Simulation summary

Within OFR2, Ta2W4PS9Se2 (space group P1) (close pair) is found to have an electronic density of states near the Fermi level (within about 0.4 eV) of 0.304 states/eV per atom.
Se substituting for N in Ti2N (space group P-3m1) (1 in 9) was studied in OFR2, where its electronic density of states near the Fermi level (within about 0.4 eV) equals 0.730 states/eV per atom.
A neutral Sn interstitial in Sn3Si4 (space group C2/m) (42-atom cell) was studied in HISS (remark: doubtful: the cell, or its vacuum, may be too small for this result), where its electronic density of states near the Fermi level (within about 0.4 eV) equals 0.089 states/eV per atom.
The point defect Ag_Cu (site 3 of 4) in ordered Mg₀.₇₅Zn₀.₂₅Cu₂ (space group Cm) (1 in 24) was studied in LDA, where its electronic density of states near the Fermi level (within about 0.4 eV) equals 0.357 states/eV per atom.
The point defect Pb_Al in Al₂Pt₇CaSr₂ (space group R3̄m) (25% Pb) was studied in HSE, where its electronic density of states near the Fermi level (within about 0.4 eV) equals 0.296 states/eV per atom.
The point defect Ti_Ta in Ir₂Ta (space group Pnma) (1 in 8) was studied in GGA-PBEsol, where its electronic density of states near the Fermi level (within about 0.4 eV) equals 0.569 states/eV per atom.
Within r²SCAN, Ru3Ni3GeSi2 (space group P-62m) is found to have an electronic density of states near the Fermi level (within about 0.4 eV) of 0.724 states/eV per atom.
Within GGA-PBEsol, Pd₆ScY₃Mg₂ (space group I4mm) is found to have an electronic density of states near the Fermi level (within about 0.4 eV) of 0.500 states/eV per atom, a modulus of rigidity (Hill average) of 34.79 GPa, a VRH Young's modulus of 93.81 GPa, a highest Γ-point phonon frequency of the simulation cell of 275.5 cm⁻¹, an energy of mixing ΔE_mix (reference states: MgSc₂Pd₃ and MgY₂Pd₃, both in space group P4/mmm) of 10.12 meV/atom and a Poisson's ratio from the Hill-averaged bulk and shear moduli of 0.348.
YNiAl2 (space group Cmcm) was studied in GGA-PBEsol, where its electronic density of states near the Fermi level (within about 0.4 eV) equals 0.471 states/eV per atom, its modulus of rigidity (Hill average) equals 59.81 GPa, its VRH Young's modulus equals 149.0 GPa, its Poisson's ratio from the Hill-averaged bulk and shear moduli equals 0.246, its polycrystalline longitudinal elastic wave velocity v_l equals 6.066 km s⁻¹ and its transverse acoustic velocity v_T in polycrystalline form equals 3.522 km s⁻¹.
The point defect In_Pd⁰ in InPd₂RhSc₄ (space group R3̄m) (32-atom cell) was studied in EV93, where its electronic density of states near the Fermi level (within about 0.4 eV) equals 0.674 states/eV per atom.
The point defect V_Au⁰ in AgAu₂RhMg₄ (space group R3̄m) (32-atom cell) was studied in HSE, where its electronic density of states near the Fermi level (within about 0.4 eV) equals 0.291 states/eV per atom.
Within GGA-PBEsol, Ga₄Y₁₆InMg₁₁ (space group I4/mmm) is found to have an electronic density of states near the Fermi level (within about 0.4 eV) of 0.874 states/eV per atom.
Within HISS, the point defect Se_C (next to 6 Cr) in GaCrTaC (space group P3̄m1) (1 in 8) is found to have an electronic density of states near the Fermi level (within about 0.4 eV) of 0.346 states/eV per atom.
The point defect Cuᵢ⁰ in SnCu₆O₈ (space group Fm3̄m) (30-atom cell) was studied in BEEF-vdW, where its electronic density of states near the Fermi level (within about 0.4 eV) equals 0.490 states/eV per atom.
In₃Au₂PtSc₃ (space group P31m) was studied in mTASK, where its electronic density of states near the Fermi level (within about 0.4 eV) equals 0.333 states/eV per atom.
Y21Se12Cl2 (space group P-3) (far pair) was studied in GGA-PBEsol, where its electronic density of states near the Fermi level (within about 0.4 eV) equals 0.720 states/eV per atom and its pair interaction energy E_int (negative values indicate attraction) equals 0.000 eV.
Within HSE, the point defect Ra_La in rhombohedral perovskite CuLaO₃ (25% Ra) is found to have an electronic density of states near the Fermi level (within about 0.4 eV) of 0.185 states/eV per atom.
Within GGA-PBEsol, the point defect W_Ni⁰ in Ni₂W (space group P6/mmm) (36-atom cell) (remark: doubtful) is found to have an electronic density of states near the Fermi level (within about 0.4 eV) of 0.827 states/eV per atom.
L12 Ir₃Ta was studied in sX-LDA, where its electronic density of states near the Fermi level (within about 0.4 eV) equals 0.306 states/eV per atom.
Within MS0, the point defect Al_Ta⁰ (next to 3 Al, 3 Fe, 9 Mn and 1 Ta) in AlFeMn₇Ta₃ (space group P3m1) (36-atom cell) is found to have an electronic density of states near the Fermi level (within about 0.4 eV) of 0.958 states/eV per atom, a spin polarization P close to the Fermi level of 15.70 %, a M_tot per cell of 32.29 μ_B and a largest atomic spin magnetic moment of 2.242 μ_B.
ZnAu₂Sc (space group Fm3̄m) was studied in GGA-PBEsol, where its electronic density of states near the Fermi level (within about 0.4 eV) equals 0.478 states/eV per atom.
A neutral vanadium-on-Sb antisite in VTi₆Sb₂ (space group P6̄2m) (27-atom cell) was studied in HSE, where its electronic density of states near the Fermi level (within about 0.4 eV) equals 0.696 states/eV per atom.
Within GGA-PBEsol, a neutral Cu-on-Ta antisite in TaRhCu4 (space group F-43m) (24-atom cell) is found to have an electronic density of states near the Fermi level (within about 0.4 eV) of 0.510 states/eV per atom.
GaCo₂Ir (space group F4̄3m) was studied in LDA, where its electronic density of states near the Fermi level (within about 0.4 eV) equals 1.182 states/eV per atom, its spin polarization P close to the Fermi level equals -64.39 % and its largest atomic spin magnetic moment equals 1.654 μ_B.